First-principles data

Si vacancy near the interface of SiO2 on 4H-SiC(11-20), 4H-SiC region, 2.2 Å from interface no. 2, 4 C in the site's first coordination shell
functional: HSE06
remark: one site in one model; a metastable level; the defect moves or rebonds away from this site; includes a wider rearrangement of the stack; this method missed its lab check
defect level (+1/0) above EV of 4H-SiC: 2.51 eV
+1/0 ionization level below the CBM of 4H-SiC: 0.62 eV
Fermi level above the amorphous SiO₂ VBM at which charge states +1 and 0 have equal formation energy: 4.63 eV
conduction band minimum of amorphous SiO₂ minus the (+1/0) charge transition level: 2.85 eV
defect level (0/-1) above EV of 4H-SiC: 2.10 eV
0/-1 ionization level below the CBM of 4H-SiC: 1.04 eV